thermal (plasma-free) ALD of Ru on Ru(10-15), Ru(dmbd)(CO)3 + H2O chemistry, doses: 10 Pa for 2 s then 100 Pa for 10 s, with 5 s purges, dmbd: 2,3-dimethylbutadiene / a mean-field microkinetic model on RPBE//rev-vdW-DF2 (worse than guessing on published processes) (remark: this model missed its lab check; every site acts as a step edge in the model; the model has no sink for the precursor's carbon, so any that stays limits growth; no growth of Ru; that may be false, as this functional puts deposition too far uphill; a gap in growth may be false, as a full layer can jam in the model) / net Ru growth per cycle (100 °C) 0.00 atoms/nm²